Calculations on the (1 0 0) surface of orthorhombic YMoO₃ (yttrium molybdenum oxide) (space group #62) (11.8 Å film) with DFT-PBEsol (remark: not the ground state; doubtful: the cells may be in different spin or electronic states, so their differences needn't come from the stated change) yield an E_surf of 1.26 J/m^2.
With DFT-PBEsol, we obtain for the (112̄0) surface of trigonal Ni₂AuSn₂ intermetallic (space group #156) (4.3 Å film) an E_surf of 1.07 J/m^2.
With DFT-HSE06, we obtain for the (1 0 0) surface of tetragonal Nb₅W₄ intermetallic (space group #139) (9.7 Å film) (remark: doubtful: it includes the strain energy of another functional's geometry) an E_surf of 3.90 J/m^2.
Calculations on the (1 0 0) surface of tetragonal AgCuIn₂S₄ (silver copper indium sulfide) (space group #121) (11.3 Å film) with PET-OMat-S (machine-learned potential) yield an E_surf of 0.80 J/m^2.
Calculations on the (101̄0) surface of trigonal CaMgPt₂Al₂ intermetallic (space group #164) (7.6 Å film) with DFT (LDA) (remark: doubtful: it includes the strain energy of another functional's geometry) yield an E_surf of 1.77 J/m^2.
With DFT (LDA), we obtain for the (1 1 0) surface of tetragonal La₃Cu intermetallic (space group #123) (7.7 Å film) (remark: doubtful: it includes the strain energy of another functional's geometry) an E_surf of 0.89 J/m^2.
With r2SCAN+D3(BJ), we obtain for cubic AsRhS(0 0 1) surface (space group #198) (8.6 Å film) an E_surf of 1.54 J/m^2.
Calculations on the (0 1 0) surface of orthorhombic Mn₃Fe₂Co intermetallic (space group #35) (5.9 Å film) with DFT-PBEsol (remark: doubtful) yield an E_surf of 2.74 J/m^2.
With PET-OMAD-S (machine-learned potential), we obtain for the (100) surface of TaNb2C3 (space group P4/nmm) (9.4 Å film) an E_surf of 3.29 J/m^2.
With DFT-HSE06, we obtain for the (010) surface of Ga3NAsSb (space group Cm) (7.6 Å film) (remark: doubtful: it includes the strain energy of another functional's geometry) an E_surf of 0.35 J/m^2.
Calculations on rhombohedral Mg₂STe₄Zn₃(112̄0) surface (space group #160) (8.6 Å film) with DFT-r2SCAN yield an E_surf of 0.34 J/m^2.
With DFT-r2SCAN, we obtain for the (110) surface of CsK2Sb (space group Fm-3m) (6.0 Å film) an E_surf of 0.23 J/m^2.
Calculations on the (1 1 0) surface of cubic HfPtCuIn intermetallic (space group #216) (9.1 Å film) with DFT (LDA) (remark: doubtful: it includes the strain energy of another functional's geometry) yield an E_surf of 1.96 J/m^2.
With DFT-r2SCAN, we obtain for the (0 1 0) surface of orthorhombic FrZnI₃ (francium zinc iodide) (space group #36) (7.4 Å film) an E_surf of 0.06 J/m^2.
Calculations on the (0 1 0) surface of orthorhombic W₃Ag intermetallic (space group #71) (4.4 Å film) with DFT-r2SCAN yield an E_surf of 2.31 J/m^2.
With MACE-MPA-0 (machine-learned potential), we obtain for the (1 0 0) surface of tetragonal YMnFeGe₂ (yttrium manganese iron germanide) (space group #119) (7.8 Å film) an E_surf of 1.49 J/m^2.